Calculated properties

At the MS-B86bl level, Pb_{Fe} (site 1 of 2) in orthorhombic FeSi2 (on 1 of 8 sublattice sites) shows a substitution energy E_sub of 7.00 eV.
At the DFT-PBEsol level, Pb_{Nb} in NbO (Pm-3m) (on 1 of 12 sublattice sites) shows a substitution energy E_sub of 4.17 eV.
At the DFT-HSE06 level, Ge_{As} (site 1 of 2) in ordered GaAs0.75Sb0.25 (Pmm2) (on 1 of 12 sublattice sites) (remark: doubtful: it includes the strain energy of another functional's geometry) shows a substitution energy E_sub of 1.43 eV.
According to optB88-vdW, Bi substituting for Y in scheelite-type YVO4 (I41/a) (1 in 4) (remark: doubtful: it includes the strain energy of another functional's geometry) has a substitution energy E_sub of 7.02 eV.
According to DFT (LDA), Zn_{Ga} (site 2 of 8) in ordered GaSe0.625S0.375 (P3m1) (on 1 of 24 sublattice sites) (remark: doubtful: it includes the strain energy of another functional's geometry) has a substitution energy E_sub of 0.54 eV.
At the r2SCAN+D3(BJ) level, F_{O} (next to 1 Ge and 1 Si) in GeSiN2O (Pc) (on 1 of 8 sublattice sites) (remark: doubtful: it includes the strain energy of another functional's geometry) shows a substitution energy E_sub of 1.37 eV.
According to DFT-HSE06, Ge substituting for Cu in Ba2CuO3 (Immm) (1 in 5) (remark: doubtful: it includes the strain energy of another functional's geometry) has a substitution energy E_sub of -1.99 eV.
At the DFT (LDA) level, Nb_{Ti} in half-Heusler TiPtGe (F-43m) (on 1 of 8 sublattice sites) shows a substitution energy E_sub of 1.64 eV.